Calculated properties

formula & space group & experiment & method & theoretical band-gap energy [eV] \\
\hline
VSe2 & P21/m & - & DFT-HSE06 & 0.00 \\
ZnIn2Te4 & I-42m & ZnIn2Te4 (β, chalcopyrite type): band gap = 1.4 eV & DFT-HSE06 & 1.45 \\
MnAlW2O8 & Pc & - & DFT-HSE06 & 1.46 \\
PtGeSeS2 & C2/m & - & DFT-HSE06 & 1.78 \\
Zr4CS5 & C2/m & - & DFT-HSE06 & 0.00 \\
Zr3PbO & Cmcm & - & DFT-r2SCAN & 0.00 \\
V6PtGa & Pm-3 & - & DFT-r2SCAN & 0.00 \\
KW2O5(AsO4) & P212121 & - & DFT-HSE06 & 3.47 \\
Na2CeHfSe4 & P2/m & - & DFT-HSE06 & 0.00 \\
Co3CrSe4 & P-43m & - & DFT-HSE06 & 0.79 \\
ordered In0.5Ga0.25Al0.25Te & C2 & - & DFT-HSE06 & 0.79 \\
C8H9F8N4NiSb & P4/nmm & - & DFT-HSE06 & 3.66 \\
BeInVF6 & P1 & - & DFT-HSE06 & 2.99 \\
MnS & Amm2 & - & DFT-HSE06 & 2.49 \\
Cr2P3O10 & P2_1/m & - & r2SCAN+U & 0.00 \\
KSnSe3 & P-1 & - & DFT-HSE06 & 1.55 \\